{"compound": "low quartz (silicon(IV) oxide)", "system": "carbon-for-silicon substitution adjacent to a germanium-for-silicon substitution, charge 0, atom: C with 4 O at 1.39 to 1.41 Å, part of the defect", "method": "DFT-r2SCAN", "QTAIM atomic charge of C in the ground state [e]": 2.31}